DFT results

compound & case & theory & remark & result \\
\hline
alpha-cristobalite SiO$_{2}$ (101) surface, single silanol coverage 4.9 /nm² & reaction OH* + CF3COOH → O2CCF3* + H2O (surface group's replacement), periodic surface cell, 1.63 nm² & rev-vdW-DF2//r2SCAN+rVV10 & not checked against measurements & adsorption energy prior to reaction, negative for binding -0.82 eV; reaction energy from separated reactants to separated products 0.13 eV; best-site reaction energy including product desorption, from separated reactants to separated products (best of the sites found) 0.06 eV; reaction energy ΔE, separated reactants → adsorbed products (before desorption) -0.35 eV; desorption energy of the gas-phase product 0.48 eV \\
Si(100)(2×1)-F, one F atop each dimer atom & etch step (*Si)2(*SiF)Si• + C2F6(g) → (*Si)2(*SiF)SiF + CF3(CF2)(g) (the dangling bond taking F from C2F6), 1.18 nm^2 surface supercell & r2SCAN+rVV10 & not checked against measurements & pre-reaction adsorption energy, negative for a bound state -0.34 eV; reaction energy from the separated reactants to the separated products -0.38 eV; reaction energy before product desorption, relative to the separated reactants -0.70 eV; desorption energy of the volatile product 0.32 eV \\
Si(001)-(2×1):H & reaction GeH2(g) + H* → GeH3* (insertion in a surface bond) at a surface Ge atom next to Ge, periodic surface cell, 2.36 nm² & ωB97M-V//r2SCAN+rVV10 & not checked against measurements & adsorption energy prior to reaction, negative for binding -0.88 eV; reaction energy from separated reactants to product -2.14 eV \\
non-crystalline Si$_{2}$N$_{2}$O with functional groups at areal densities of 1.7 nm⁻² (NH$_{2}$), 3.4 nm⁻² (OH) and 3.4 nm⁻² (NH) & etch step (*NH)2(*O)SiF + H2O(g) → (*NH)(*O)SiF(OH) + *NH2 (H2O breaking the Si-N back bond), Si–F = 1.59 Å, Si–O = 1.64 Å and Si–N = 1.69/1.71 Å at the reacting Si before scission of its 1.71 Å bond, 1.18 nm² supercell & HSE06-D3(BJ)//r2SCAN+rVV10 & not checked against measurements; one patch of a glass that a learned potential made; one site of one small amorphous model; the surface is metastable, as it has a lower form & pre-reaction adsorption energy (negative = favorable) -0.54 eV \\
hydroxylated monoclinic HfO2(001), with 7.6 bridging OH per nm² & reaction O-H* + ZrCl4 → O-ZrCl3* + HCl (first ligand exchange), slab area 1.06 nm² per cell & r2SCAN+rVV10 & not checked against measurements & adsorption energy prior to reaction (negative values indicate binding) -2.88 eV; reaction energy from separated reactants to separated products -1.52 eV; final-state energy with the by-product desorbed, referenced to the isolated reactants (best site found) -1.96 eV; ΔE (separated reactants → adsorbed products, before desorption) -2.16 eV; E$_{des}$ of the gas-phase product 0.65 eV \\
clean Si(001)-(2×1) with a single substitutional Sn in the top layer, at the nearest equivalent site not directly bonded to the reaction site & reaction Si2H6(g) → Si2H5* + H* (dissociative adsorption) at the two atoms of one dimer (bare Si and bare Si), periodic surface cell, 2.36 nm² & r2SCAN+rVV10 & not checked against measurements & adsorption energy prior to reaction, negative for binding -0.63 eV; reaction energy from separated reactants to product -2.48 eV \\
Ge(111):H (1 H per top Ge) & etch step (*Ge)GeF3 + HF(g) → *GeH + GeF4(g) (HF breaking the last Ge-Ge back bond; once the site has reacted with 2 HF), supercell cross-section 1.25 nm² & r2SCAN+rVV10 & not checked against measurements & pre-reaction adsorption energy (negative = favorable) -0.41 eV; ΔE on going from isolated reactants to isolated products at the preferred site among those tested 0.21 eV \\
otherwise H-covered 4H-SiC(11-20) & reaction N2(g) → N2* (addition to dangling bonds; one N atom bonds to each site) at two top atoms that surface each other across a trough (bare Si and bare C), 1.07 nm² cell & RPBE//r2SCAN+rVV10 & not checked against measurements; one of the step's bonds has already formed & adsorption energy prior to reaction, negative for binding 0.05 eV \\
β-Si$_{3}$N$_{4}$(0001) surface with 6.0 NH$_{2}$ groups and 6.0 NH groups per nm² & etch step (*N)2(*NH)Si(CF3) + HF(g) → (*N)2SiF(CF3) + *NH2 (HF breaking the Si-N back bond (to *NH)), supercell cross-section 1.50 nm² & rev-vdW-DF2//r2SCAN+rVV10 & not checked against measurements & pre-reaction adsorption energy (negative = favorable) -0.65 eV; product energy relative to the separated reactants 1.24 eV \\
2×2 Ga adatom structure of clean GaN(000$\bar{1}$) & reaction CH4(g) → CH3* + H* (dissociative adsorption; CH3 goes to the Ga adatom and H to the N rest atom) at an adatom and the nearest rest atom (bare Ga and bare N), periodic surface cell, 1.05 nm² & HSE06-D3(BJ)//r2SCAN+rVV10 & not checked against measurements & adsorption energy prior to reaction, negative for binding -0.24 eV; reaction energy from separated reactants to product -2.76 eV \\
TiN(111), with a full layer of O in the places of the next N, and H on one O in three & reaction O-H* + MoO2Cl2 → O-MoO2Cl* + HCl (first ligand exchange), 0.93 nm² cell & RPBE//r2SCAN+rVV10 & not checked against measurements; the path was followed in a higher electronic state & adsorption energy prior to reaction, negative for binding -0.04 eV \\
α-AlF$_{3}$ (01$\bar{1}$2) surface with one additional AlF$_{3}$ unit on it & ligand transfer F* + GaCl3 → Cl* + GaFCl2, which hands Cl to the added Al atom (originally bonded to 5 F), 1.92 nm^2 surface supercell & ωB97M-V//r2SCAN+rVV10 & not checked against measurements & pre-reaction adsorption energy, negative for a bound state -1.94 eV; reaction energy from the separated reactants to the separated products 0.65 eV; reaction energy before product desorption, relative to the separated reactants -0.92 eV; desorption energy of the volatile product 1.57 eV \\